DFT results

According to r²SCAN+rVV10, Ta2SbO7 [Cc] has an E_f of -2.65 eV atom⁻¹.